Crystal, Space group, Case, Method, Result
Fe4Sb4Se3S, P1, at 20 GPa, r2SCAN, calculated smallest direct gap 0.958 eV
AsS3F, "Pc, #7", cell parameters taken from PS3F, r2SCANh, calculated smallest direct gap 2.534 eV
Ba3CdO4, "Cmmm, #65", cell parameters taken from Ba3SrO4, TPSS, calculated smallest direct gap 1.687 eV
Ge2MgSSe2, "P-3m1, #164", -, HSE06, calculated smallest direct gap 0.861 eV
POCl3, Pmn21, at 4.5 GPa, r2SCAN+D3(BJ), calculated smallest direct gap 5.128 eV
C4H6N2O4, P-1, at 3 GPa, TASK, calculated smallest direct gap 3.688 eV
Pb5SiO8, "P-1, #2", -, HSE06, calculated smallest direct gap 3.449 eV; median energy of the optical transitions 6.518 eV
YS2, C2/m, on the lattice of LuS2, r2SCAN, calculated smallest direct gap 2.366 eV